* barium strontium tantalum oxide Ba3SrTa2O9 (space group #194): DFT-r2SCAN mass per unit volume 6.70 g/cm3, energy relative to competing phases 15 meV/atom, cohesion energy 6.55 eV per atom
* Cr2TeO5 (space group #11): r²SCAN+U mass per unit volume 5.18 g/cm3, energy relative to competing phases 115 meV/atom
* manganese cobalt germanide MnCo3Ge2 (space group #164): DFT-r2SCAN mass per unit volume 8.91 g/cm3, energy relative to competing phases 30 meV/atom, cohesion energy 4.38 eV per atom, electronic DOS g(EF) 0.28 per eV per atom
* LiMgNi2H6 (space group Fm-3m): DFT-r2SCAN mass per unit volume 3.69 g/cm3, energy relative to competing phases -12 meV/atom, cohesion energy 2.93 eV per atom, electronic DOS g(EF) 0.14 per eV per atom